DFT results

When a substitutional nitrogen impurity at the oxygen site paired with a fluorine interstitial in cubic In2O3 (charge -1, spin 1/2, about C1 symmetry, nucleus: O with 4 In at 2.13 to 2.23 Å, 2.87 Å from the atom with the most spin) is calculated with r2SCAN on HSE06 geometries (remark: a lower, rearranged state exists), the quadrupolar coupling constant χ of oxygen-17 is 2.48 MHz and the net spin within the atom's Voronoi cell is 0.043 electrons.
We ran PBEsol on HSE06 geometries on a carbon interstitial in beta-Ga2O3 in C2/m (charge +3, spin 1/2, about Cs symmetry, nucleus: O with 1 C at 1.37 Å and 2 Ga at 1.97 to 2.15 Å, 1.37 Å from the atom with the most spin, mean of 2 alike) (remark: this charge is never the stable one; the sign means little, as η is near 1) and found that its quadrupolar coupling constant χ of oxygen-17 is 7.77 MHz.
We ran r2SCAN on HSE06 geometries on C on O's site next to Sn on Si's site in α-quartz SiO2 in P3221 (charge +1, spin 1/2, about C1 symmetry, nucleus: O with 1 C at 1.36 Å and 1 Si at 1.68 Å, 1.36 Å from the atom with the most spin) (remark: this charge is never the stable one) and found that its quadrupolar coupling constant χ of oxygen-17 is -9.84 MHz and its net spin within the atom's Voronoi cell is 0.099 electrons.
We ran PBEsol on HSE06 geometries on a copper interstitial in sapphire (Al2O3) (charge 0, spin 1/2, about C1 symmetry, nucleus: O with 4 Al at 1.84 to 2.10 Å and 1 Cu at 2.35 Å, 2.1 Å from the atom with the most spin) (remark: this charge is never the stable one; the sign means little, as η is near 1) and found that its quadrupolar coupling constant χ of oxygen-17 is 2.00 MHz.